amorphous As₀.₂₆Se₀.₆₉S₀.₀₅ by r2SCAN+rVV10 (remark: a learned potential made the glass) -> mass per unit volume 4.213 g/cm³, E-modulus 12.2 GPa, average atomic coordination 2.26, mean bond length 2.392 Å, formation energy E_f 0.00829 eV per atom
amorphous zirconium strontium scandium oxynitride (Sr/(Zr+Sr+Sc) = 0.18, Sc/(Zr+Sr+Sc) = 0.06, N/(N+O) = 0.2) by r2SCAN+rVV10 (remark: a learned potential made the glass) -> mass per unit volume 5.209 g/cm³, E-modulus 123 GPa, average number of nearest neighbors per cation 6.20, mean bond length 2.235 Å, formation energy E_f -3.19 eV per atom